Calculated properties

RPBE + transition-state theory with r²SCAN vibrations predicts that the silicon self-interstitial in ZrSi (zirconium monosilicide) (Cmcm, #63) (remark: the same calculation in r2SCAN missed its lab check on diffusion in compounds) has a log10 of the defect diffusion coefficient along the c axis in cm²/s at 300 °C of -16.9. PBEsol + transition-state theory with r²SCAN vibrations gives Al vacancy in CuAl (C2/m) (cell with β = 125°) (remark: the same calculation in r2SCAN missed its lab check on diffusion in compounds; its lowest form is Cu vacancy plus Cu on Al's site; the path runs obliquely to this direction) a log10 of the defect diffusion coefficient along the c axis in cm²/s at 300 °C of -11.6. PBEsol + transition-state theory with r²SCAN vibrations predicts that Ti-Si divacancy in TiSi2 (titanium disilicide) (Fddd, #70) (a shortest, b intermediate, c longest) (remark: the same calculation in r2SCAN missed its lab check on diffusion in compounds; a lower path may exist) has a log10 of the defect diffusion coefficient along the c axis in cm²/s at 300 °C of -14.9. PBEsol + transition-state theory with r²SCAN vibrations gives the Si vacancy on Pd-terminated Fe2P-type Pd2Si(10-11) (ideal cut, lowest-energy termination) (remark: the same calculation in r2SCAN missed its lab check on pure metals' adatoms; the vibrations may not be converged with the k-points; a lower path may exist; a lower form of the defect may exist; the crystal distorts easily, so it may depend on the cell; may be far off, as the crystal is nearly unstable) a log10 of the defect diffusion coefficient along [010] in cm²/s at 300 °C of -13.8, a log10(δD_s / cm³ s⁻¹) at 100 °C along [010], stoichiometric crystal of -34.5, a log10(δD_s / cm³ s⁻¹) at 300 °C along [010], stoichiometric crystal of -25.4 and a log10(δD_s / cm³ s⁻¹) at 400 °C along [010], stoichiometric crystal of -22.8. RPBE + transition-state theory with r²SCAN vibrations predicts that a single Lu adatom on L12-Al3Lu(111) with mixed Al/Lu termination (bulk-terminated surface) (remark: the same calculation in r2SCAN missed its lab check on pure metals' adatoms; this ideal face wouldn't be stable in equilibrium) has a log10 of the defect diffusivity in cm²/s at 300 °C of -6.0, a common logarithm of the surface mass-transport product δD (cm³/s) in stoichiometric material at 100 °C of -32.6, a common logarithm of the surface mass-transport product δD (cm³/s) in stoichiometric material at 300 °C of -24.6 and a common logarithm of the surface mass-transport product δD (cm³/s) in stoichiometric material at 400 °C of -22.4. r²SCAN + transition-state theory with r²SCAN vibrations gives Ti on Al's site paired with one Al vacancy in Al2Ti (Cmmm, #65) (with lattice parameters ordered a < b) (remark: this method missed its lab check on diffusion in compounds; uses lower magnetic states in which it wasn't relaxed) a log10(D_defect,a / cm² s⁻¹) at 300 °C of -13.7. RPBE + transition-state theory with r²SCAN vibrations gives Ru divacancy in Ru (ruthenium) (P63/mmc, #194) (remark: the same calculation in r2SCAN missed its lab check on diffusion in compounds, but not in pure metals) a lg D of the defect itself, ⊥ c, 300 °C, D in cm² s⁻¹ of -13.5. r²SCAN + transition-state theory with r²SCAN vibrations predicts that the aluminum self-interstitial in Al3Hf (I4/mmm, #139) (D0_22 structure) (remark: this method missed its lab check on diffusion in compounds) has a lg D of the defect itself, ⊥ c, 300 °C, D in cm² s⁻¹ of -12.3.